Computed values

* a-InGaZnO4, O atom (neighbours Ga at 1.85 Å (which has 4 O), Zn at 1.97 Å (4 O), Ga at 2.09 Å (5 O), Zn at 2.11 Å (6 O); 2.4 Å from the defect) at interstitial H (charge 0; as H on metal; nearest metals Zn at 1.7 Å, Ga at 2.2 Å, Zn at 2.8 Å, Ga at 2.8 Å and Ga at 3.0 Å): HSE06 on r²SCAN geometries (remark: a learned potential made the glass; this form is never the stable one in HSE06) s-projected atomic spin population (PAW sphere) 0.003 electrons, p component of the local spin magnetization in the PAW sphere 0.054 electrons